Simulation summary

[ωB97X-D3(BJ)] gaseous Se(SiH3)Cl, name: chloro(silyl)selenium: stockholder (Hirshfeld) charge on Se = 0.01 e, total charge of the silyl moiety in the Hirshfeld scheme = 0.08 e, stockholder (Hirshfeld) charge on Cl = -0.09 e
[PBEsol] the Σ19 (331)[1-10] symmetric tilt grain boundary in CsCl-type NiAl (remark: not checked against measurements; a lower structure may exist): specific grain boundary energy = 1.278 J/m2
[ωB97M-V/SMD//B3LYP-D4] splitting by HF, with water as the solvent, of the Si–O bond in the SiH2(SiH3)-OH cluster used to model silicon, 3 further explicit waters, etchant at 1 mol/L, associative path (remark: this method missed its lab check; no saddle was found, so a constrained structure stands in for it): electronic energy of the third transition state (Si–O bond breaking) with respect to the separated reactants = -31.9 kJ/mol
[BEEF-vdW on rev-vdW-DF2 geometries] OH/NH-terminated β-Si3N4(0001) (6.0 and 6.0 nm⁻², respectively), ordered monolayer of the silanetriol C4H12O3Si (O-H* + R-Si(OH)3 → O-Si(OH)2R* + H2O, R = butyl), 2 molecules per nm², 1 per cell (remark: this kind of calculation missed its lab check; such changes were mostly too negative; the silanes aren't cross-linked): surface-dipole contribution to the work function change on coating (vacuum-level step, no band bending) = -0.34 eV
[rev-vdW-DF2] cyclo[C(CHCH)CHCHCHCHCH] adsorbed on Ru(10-15): net charge of the adsorbed species by Bader analysis = -0.82 e, adsorption-induced work function shift Δφ for a surface area of 1.35 nm² per adsorbate = -0.63 eV, top harmonic vibrational frequency of the adsorbed species = 3070 cm^-1
[RPBE//r²SCAN+rVV10] HfF4(100), reaction Hf* + 4 F* + 3 H2(g) → Hf vacancy + HfH3F(g) + 3 HF(g) at a top Hf atom (originally bonded to 6 F), 1.52 nm² cell (remark: r2SCAN+rVV10 missed its lab check on which materials etch): overall ΔE per removed atom = 7.29 eV
[rev-vdW-DF2] dissociation of adsorbed CHNH2 into adsorbed CHNH and H on the Al/Ir-terminated IrAl(110) surface (remark: not checked against measurements): Δ_rE for separately adsorbed species = -0.24 eV
[transition-state theory on rev-vdW-DF2//r²SCAN+rVV10] amorphous Al2O3 with 7.2 OH per nm², MoOF4 adsorbed on a full inhibitor layer of aniline (bound by aniline + OH* → C6H6N* + H2O; 4.5 per nm²), 1.11 nm² cell, gas at 10 Pa (remark: not checked against measurements; one patch of a glass that a learned potential made; the slab has a lower form; with estimated vibrations): log10 of the equilibrium fractional coverage by the intact molecule at 400 °C, ignoring reactions = -9.9
[rev-vdW-DF2//r²SCAN+rVV10] clean tungsten (110) surface, reaction Mo(CO)6 → Mo(CO)5* + CO* at a full inhibitor layer of 1,2,4-triazole (bound by triazole → C2H3N3*; 2.7 per nm²), less one molecule per cell,, 1.48 nm² cell (remark: not checked against measurements): reaction energy to the adsorbed products, relative to the separated reactants = -3.89 eV
[harmonic transition-state theory on RPBE//rev-vdW-DF2] reaction Mo((CH3)3CN)(N(CH3)2)2* → Mo(N(CH3)2)2* + (CH3)3CN* on Mo(111): base-10 logarithm of the forward reaction rate constant in s⁻¹ at 200 °C = 11.2, base-10 logarithm of the forward reaction rate constant in s⁻¹ at 300 °C = 11.5, base-10 logarithm of the forward reaction rate constant in s⁻¹ at 400 °C = 11.7
[ωB97M-V//ωB97X-D3(BJ)] gas-phase formation of SiHCl2N(CH3)2 and SiH4 from SiH2Cl2 and SiH3N(CH3)2 via ligand exchange (remark: not checked against measurements; part of the path wasn't followed, so the barrier may be higher): ΔH‡ (298 K, singlet path, vs. separated reactants) = 68.3 kJ/mol
[B2GP-PLYP-D3(BJ)//ωB97X-D3(BJ)] the gas-phase ion-pair formation e⁻ + AsCl2Br → AsCl2⁺ + Br⁻ + e⁻ (remark: not checked against measurements): 0 K thermochemical limit for the reaction = 7.93 eV